formula; space group; case; method; result
trigonal GaScCu2O4; P-3m1; -; GW (G0W0@PBEsol); calculated smallest direct gap 2.563 eV
orthorhombic WNb; Cmmm; ε_[010] = +0.75%, uniaxial; optB88-vdW; "density of states within about 0.2 eV of the Fermi level 0.615 states/eV per atom; mean Fermi velocity 7.684 10⁵ m/s; energy relative to the unstrained cell 0.590 meV/atom; uniaxial stress, positive in tension 1.367 GPa"